Simulation summary

| crystal | space group | functional | result |
|---|---|---|---|
| Ba2Mg2Zn3 | C2/m | r²SCAN | reflectance at 450 nm 62 %; reflectance at 550 nm 64 %; reflectance at 633 nm 63 %; reflectance at 650 nm 63 % |
| Fr2SiCl6 | Fm-3m | r²SCAN+SOC | r2SCAN+SOC band gap 3.81 eV |
| YAuOTe | Cmme | r²SCAN shifted to the HSE06 gap | index of refraction along a at a wavelength of 589 nm 3.87; index of refraction for b-polarized light (589 nm) 3.49; refractive index for 589 nm light polarised parallel to the c-axis 3.43 |
| Tb2Pd2In | P4/mbm | r²SCAN | imaginary part of the interband dielectric function at 3 eV 12; imaginary part of the interband dielectric function at 5 eV 5.5 |